First-principles data

ScGaSiO5 (P-1) by r²SCAN -> average volume per atom 10.8 Å^3/atom
Sn2GeAs4 (C2/m), no spin by r2SCAN+rVV10 -> average volume per atom 27.8 Å^3/atom
SrLa3SbSe4 (Pnma) by r²SCAN -> ΔH_f -2.07 eV per atom
Sc2GaO4 (P21/c) by r²SCAN -> calculated E_g 2.96 eV
Nb3S4 (P63/m) by r2SCAN+rVV10 -> ΔH_f -1.31 eV per atom
BaV2F12 (R-3m) by HSE06 -> ΔH_f -3.10 eV per atom
Ni2Rh2O5 (Pnma) by r2SCAN+U -> highest magnetic moment on any atom 1.65 Bohr magnetons, volume magnetization μ_0M 0.00 T, energy gain of the FM state over the most stable alternative spin configuration -6 meV per magnetic atom
KLi4Ba3H11 (P2_12_12_1), (001) slab by r²SCAN -> E_surf 0.53 J m-2
Zr5Pb3Si (P6_3/mcm), (21-30) slab by r²SCAN -> E_surf 1.43 J m-2
MgPt3O4 (Cmmm), (100) surface by r²SCAN -> E_surf 1.48 J m-2
Al(AsF6)F2 (P-1) by r²SCAN -> ΔH_f -2.88 eV per atom
FeV(BO3)2 (P2/c) by r2SCAN+U -> net spin moment 0.00 μ_B/atom